Simulation summary

amorphous InGaZnO4, O atom (bonded to 3 In and 1 Zn; 3.49 Å from the defect) at interstitial H (charge -1; as a hydroxyl; nearest metals In at 2.6 Å, Zn at 2.6 Å, Ga at 2.7 Å, Ga at 2.8 Å and In at 3.0 Å) / r2SCAN (remark: such values missed their lab check; a learned potential made the glass; metals trap two of the electrons, and in HSE06 such forms are almost never as stable as charge +1; includes a lasting rearrangement of the glass) / ¹⁷O quadrupole coupling constant (C_Q): 3.09 MHz / quadrupole asymmetry parameter η: 0.28